First-principles data

trigonal KGeIO6 in #149 by r²SCAN → shear modulus 33.4 GPa, Young's modulus 85.4 GPa, Poisson ratio 0.28, density 4.19 g/cm³, hydrostatic bulk modulus 47.5 GPa, universal anisotropy index 3.4
monoclinic Na2Fe(SO4)2·2H2O in #14 by r2SCAN+U → shear modulus 22.0 GPa, Young's modulus 57.0 GPa, Poisson ratio 0.29, density 2.83 g/cm³, hydrostatic bulk modulus 45.7 GPa, universal anisotropy index 0.58